Hf2ZrTiS8 (P-42m), at 2.5 GPa
functional: DFT-LDA
conduction-band effective mass: 0.19 mₑ

LaYO3 (P3m1), +4.5% biaxial strain in the (10-10) plane
functional: DFT (PBE)
conduction-band effective mass: 0.95 mₑ

LiNaSe (#216), -0.75% biaxial strain parallel to (001)
functional: DFT-LDA
conduction-band effective mass: 0.25 mₑ

Ga4In4SSe7 (#156)
functional: DFT-LDA
conduction-band effective mass: 0.08 mₑ

BaMn2O6Sr (#187), under uniaxial strain of +1.2% in the [1-100] direction
functional: DFT (PBE)
remark: not the ground state; doubtful: the gap is so narrow that the bands may be inverted
conduction-band effective mass: 0.84 mₑ

Ga2Al3As4Sb (R3m)
functional: PBEsol+D3
remark: doubtful: the gap is so narrow that the bands may be inverted
conduction-band effective mass: 0.06 mₑ

6H-SiC (P63mc)
functional: DFT (PBEsol)
conduction-band effective mass: 0.49 mₑ
experiment: electron mass 0.69 m_e (6H)

Ge2SSe, free-standing 2D crystal, in-plane εxx = εyy = -1.2%
functional: revTPSS
remark: doubtful
conduction-band effective mass: 0.26 mₑ

HfI8Ti (#3)
functional: PBE+D3(BJ)
remark: doubtful
conduction-band effective mass: 2.20 mₑ

O6Pb2TiZr (#99), -3% equibiaxial strain in (100), other strain components zero
functional: DFT (PBEsol)
remark: doubtful
conduction-band effective mass: 0.46 mₑ

AlGe2O6Ta (#225)
functional: DFT (PBEsol)
conduction-band effective mass: 0.27 mₑ

Al2LaLuO6 (#155)
functional: DFT (PBE)
remark: doubtful
conduction-band effective mass: 1.82 mₑ